{"formula": "In2PAs", "sg": "P-4m2", "xc": "GGA-PBE", "volume [Å³ per atom]": 28.0}
{"formula": "LaScO3", "sg": "P3m1", "lab value": "LaScO3 (Pnma): static permittivity = 30 (298 K)", "xc": "GGA-PBEsol", "static permittivity": 23.7}
{"formula": "BiGaMg10", "sg": "C2, no. 5", "xc": "GGA-PBE", "remark": "doubtful: the k-mesh, or the interpolation on it, may be too coarse", "density of states within about 0.4 eV of the Fermi level [states/eV per atom]": 0.427}
{"formula": "Pd2Mn3O8", "sg": "R-3m", "xc": "r²SCAN", "net moment [μB per atom]": 0.00}